{"compound": "rhombohedral ordered Al0.5Ga0.5N", "space_group": "No. 160", "method": "HSE06", "theoretical minimum direct band gap [eV]": 3.882}